First-principles data

Q: What does r²SCAN+rVV10 give for CsNaTe (space group P4/nmm)?
A: The mean electron effective mass is 0.26 electron masses.

Q: What does r²SCAN+U give for Ba2Be2UO6 (space group R-3m)?
A: The mean electron effective mass is 3.30 electron masses.

Task: estimate the r²SCAN+U result for Li2Ni3RhO8 (space group C2/m).
Answer: mean electron effective mass 1.60 electron masses

Task: estimate the r2SCAN result for Cu2Ca3O5 (space group Immm, No. 71).
Answer: mean electron effective mass 4.00 electron masses

Q: What does r²SCAN+rVV10 give for C18H20N4O8 (space group P-1)?
A: The mean electron effective mass is 6.10 electron masses.

Q: What does r²SCAN+U give for NaV3O7 (space group C2)?
A: The mean electron effective mass is 2.80 electron masses.

Task: estimate the r²SCAN+rVV10 result for KAgSrCl4 (space group P21/m).
Answer: mean electron effective mass 0.49 electron masses

Task: estimate the r2SCAN result for ZrCaO3 (space group R-3c, No. 167).
Answer: mean electron effective mass 0.87 electron masses

Task: estimate the r2SCAN result for CrScLa2S6 (space group P2_1/c, No. 14).
Answer: mean electron effective mass 0.99 electron masses

Q: What does r2SCAN give for AgHg2BS4 (space group Pmn21)?
A: The mean electron effective mass is 0.15 electron masses.

Task: estimate the r²SCAN+rVV10 result for C8H8Br4 (space group P2_1/c, No. 14).
Answer: mean electron effective mass 5.10 electron masses

Q: What does r²SCAN+U+rVV10 give for FeOHBr (space group C2/m, No. 12)?
A: The mean electron effective mass is 7.70 electron masses.